Calculated properties

| Formula | Space group | Case | Method | Result |
|---|---|---|---|---|
| V2AlC | P63/mmc | Zn on C's site | r2SCAN | atomic magnetic moment of zinc 0 Bohr magnetons; relaxation volume ΔV_rel 14.1 Å^3; shortest Zn-V interatomic distance 2.25 Å; shortest Zn-C interatomic distance 2.90 Å |
| Ti | P63/mmc | Zn on Ti's site | r2SCAN | atomic magnetic moment of zinc 0 Bohr magnetons; shortest Zn-Ti interatomic distance 2.84 Å |